Compound, Symmetry, Case, Theory, Remark, Workfunction [eV]
Al₂Pt₄LaMg, R3̄m, "(112̄0) slab, film thickness 8.6 Å", hybrid DFT (HSE06), -, 4.17
NiFe₃, Immm, "(100) slab, film thickness 8.6 Å", DFT (PBEsol), -, 4.22
GaIrV, P6̄2m, "(101̄0) slab, film thickness 6.2 Å", DFT (r2SCAN), -, 4.64
CrLaAs₂, R3̄m, "(112̄0) slab, film thickness 4.0 Å", r2SCAN+rVV10, -, 3.63
Ta₂Te₃, -, "neutral v(Te) (site 3 of 3) in a sheet, 30-site supercell", r2SCAN+SOC, -, 4.37
Ru₂SrSiP, I4mm, "(100) slab, film thickness 6.2 Å", DFT (PBEsol), -, 3.93
FeMnSc₂CGe₂, Cm, "(010) slab, film thickness 3.7 Å", DFT (LDA), -, 4.19
Mo₂Ti₂N₃, I4/mmm, "(100) slab, film thickness 4.2 Å", hybrid DFT (HSE06), -, 2.97
Pd₂Mo, Cmcm, "(100) slab, film thickness 8.2 Å", hybrid DFT (HSE06), -, 4.97
Bi₂AuSb, R3̄m, "(101̄0) slab, film thickness 11.2 Å", r2SCAN+SOC, -, 4.40
SnTiZr, P4/nmm, "(001) slab, film thickness 7.7 Å", v2-sregTM, -, 3.66
ZrRhCuIn, F-43m, "(110) surface, 4.5 Å film", DFT (PBEsol), -, 4.07
Ga₁₀PdSr₂, I4/mmm, "(101) slab, film thickness 4.3 Å", vdW-DF2, -, 3.72
SnGaTe, R3̄m, "2D sheet, 1-layer", rVV10, -, 4.56
MgSrBa₂, P4/mmm, "(110) slab, film thickness 15.3 Å", hybrid DFT (HSE06), doubtful: the differences between the cells may be largely numerical noise or rounding, 2.52
Cu₄CaP₂, P4₂/mnm, "(001) slab, film thickness 5.6 Å", SOGGA, -, 4.15
Mg6RhAg, I4/mmm, "(100) surface, 9.1 Å film", rev-vdW-DF2, -, 4.10
SnGaMg₄, P4/mmm, "(101) slab, film thickness 3.8 Å", hybrid DFT (HSE06), -, 3.74
ZrHf₄STe₉, Cm, "2D sheet, 1-layer", r2SCAN+D3(BJ)-ATM, -, 4.85
AuSn2, C2/c, "(001) surface, 4.3 Å film", hybrid DFT (HSE06), -, 4.17
Ir₃V, P6₃/mmc, "(101̄0) slab, film thickness 9.4 Å", MS-B86bl, -, 5.12
SrMnSi, -, "(100) film, about 10 Å thick (on the ordered crystal's own axes)", DFT (r2SCAN), -, 3.09
PtRhFeMg, F4̄3m, "(110) slab, film thickness 6.4 Å", DFT (r2SCAN), -, 4.48
AgAuMg₂, Fm3̄m, "(110) slab, film thickness 6.9 Å", DFT (r2SCAN), -, 4.02